Simulation summary

At the BEEF-vdW level, L21 ScPd2In (on the lattice of TiPd2In) shows a density of states within about 0.2 eV of the Fermi level of 0.516 states/eV per atom and a mean Fermi velocity of 6.217 10⁵ m/s.
According to r2SCAN+rVV10, orthorhombic Sr2IrRhIn4 (space group #38) has a density of states within about 0.2 eV of the Fermi level of 0.490 states/eV per atom.
According to DFT-r2SCAN, PdGeTe (space group Pmn21) has a density of states within about 0.2 eV of the Fermi level of 0.333 states/eV per atom, a Drude plasma energy (mean over directions) of 3.147 eV and a resistivity times mean free path, ρλ (mean over directions) of 27.81 10⁻¹⁶ Ω m².
According to DFT-r2SCAN, TaInO2 (space group R-3m) has a density of states within about 0.2 eV of the Fermi level of 0.435 states/eV per atom and a mean Fermi velocity of 5.772 10⁵ m/s.
At the DFT-HSE06 level, monoclinic NbWCN (space group #6) shows a density of states within about 0.2 eV of the Fermi level of 0.056 states/eV per atom.
According to BEEF-vdW, cubic ZrCo3B (space group #221) (remark: doubtful: the average over energy may be far from the value at the Fermi level itself, and can even change the other way) has a density of states within about 0.2 eV of the Fermi level of 0.250 states/eV per atom.
According to r2SCAN+rVV10, tetragonal Ti3ReNi2 (space group #123) (-3% uniaxial strain along [100]) has a density of states within about 0.2 eV of the Fermi level of 0.971 states/eV per atom and a uniaxial stress, positive in tension of -6.523 GPa.
According to WC, tetragonal V2PtGa (space group #123) has a density of states within about 0.2 eV of the Fermi level of 1.028 states/eV per atom and a mean Fermi velocity of 3.153 10⁵ m/s.